Compound  Space group  Method  Remark  Magnetic moment [μB per atom]
trigonal TiNi3Al2  P-3m1, trigonal  GGA-PBEsol  -  0.0
rhombohedral AgSb2Te4  R-3m, rhombohedral  r2SCAN+D4  -  0.0
monoclinic YMg2Ga4  C2/c, monoclinic  r²SCAN  -  0.0
monoclinic Ag8CdAl2  C2/m, monoclinic  r²SCAN  -  0.0
Ba2ZnAs2  Ibam  GGA-PBEsol  -  0.0
monoclinic Mn6N5  C2/m, monoclinic  r²SCAN  -  0.0
MoSiB  Cmcm  r²SCAN  -  0.0
hexagonal Ti4SnN3  P63/mmc, hexagonal  r²SCAN  -  0.0
orthorhombic SrV6O11  Ama2, orthorhombic  r2SCAN+U  -  0.3
orthorhombic Nb3Be3B  Imm2, orthorhombic  r²SCAN  -  0.0
cubic Hf7Pd16CuSn8  Fm-3m, cubic  r²SCAN  -  0.0
Sr7Al16GeSi16O64  P1  GGA-PBEsol  -  0.0
cubic Pr3HoO6  Ia-3, cubic  r²SCAN  4f moments left out  0.0
orthorhombic CuGeON  Pmc21, orthorhombic  r2SCAN+rVV10  -  0.0
hexagonal MoCr47C48  P-62m, hexagonal  r²SCAN  -  0.0
Nb5Si2As  I4/mcm  r2SCAN+rVV10  -  0.0